C₁₀H₇As₃ (P-1) by r2SCAN+D3(BJ) (remark: doubtful) -> average electron effective mass 0.92 m_e
Ca₂AlNbO₆ (Fm-3m) by LDA -> average electron effective mass 0.78 m_e
COTe (R3m) by vdW-DF-cx -> average electron effective mass 1.16 m_e
CIAs (Pmmn) by HSE06+D3 -> average electron effective mass 0.75 m_e
C₂Cl₃N (P2₁/c), 1.5 GPa by r2SCAN+D3(BJ)-ATM -> average electron effective mass 1.46 m_e
Cu₃VS₃Te (R3m) by OFR2 -> average electron effective mass 1.68 m_e
CsHS (cesium hydrosulfide) (P2₁/m) by HISS -> average electron effective mass 0.40 m_e
Zn₃Ga₃Si₂TaO₁₄ (P321), fixed Zn₃Al₃Si₂TaO₁₄ cell by r²SCAN -> average electron effective mass 0.36 m_e